We ran TASK on a near-interfacial O vacancy in the am-Al2O3/SnO(001) heterostructure (2.7 Å into the SnO from interface 1) (remark: one site in one model; one charge is only metastable; includes a wider rearrangement of the stack; the same calculation in HSE06 missed its lab check) and found that its +1/0 trap level above the SnO valence band edge is 0.75 eV.